First-principles data

a parallel bilayer of HfS2 on H-MoTe2 in AbA BcA stacking, sites lettered from the bottom, anions in capitals, strained to a common lattice | rev-vdW-DF2 (remark: not checked against measurements; rough, as the gap is nearly or fully closed) | absolute VBM position (referenced to the vacuum above): -5.438 eV | CBM vs. vacuum (top surface): -5.427 eV
the gas-phase reaction SI → S + I | a collision-limit estimate on ωB97M(2)//PBE0-D3(BJ) (remark: not checked against measurements; spin-orbit coupling is treated only roughly) | maximum possible log10 k∞ at 200 °C, k∞ in s⁻¹: -8.3 | maximum possible log10 k∞ at 300 °C, k∞ in s⁻¹: -4.2 | maximum possible log10 k∞ at 400 °C, k∞ in s⁻¹: -1.4
polar orthorhombic Pca2₁ HfO2 with Y on an Hf site paired with a vacant O site at the 180° domain wall on (100), with the tetragonal pattern kept and the polar layers in register, charge +1, defect at (0.5, 0, 0.5) and (0.25, -0.25, 0.75) of the non-polar parent's cell, 3-fold O site, one defect per 51 Å² of wall | r2SCAN on r2SCAN+rVV10 geometries (remark: not checked against measurements; the wall slides freely from some places; the fixed cell favours places midway through a step; uncorrected for its images' field, which can attract the wall) | binding energy of the defect to the domain wall, positive for attraction: 0.512 eV
bare NiAl(110), surface Ni atom (bonded to 6 Al and 4 Ni, and to Si of the adsorbate; 0.1 Å below the adsorbate-free surface's top heavy atom) beside reacted Si2Cl6 (split into Cl5Si2 (on Ni) and Cl (on Al and Ni)), coverage 1.08 per nm² | PBEsol ΔSCF on r2SCAN+rVV10 geometries (remark: its lab check passed, but had no case like this; other products may be lower) | Ni 2p3/2 core-level binding energy relative to EF (calibrated against one experimental peak): 853.43 eV | Ni 2p3/2 core-level shift with respect to the substrate line: 0.56 eV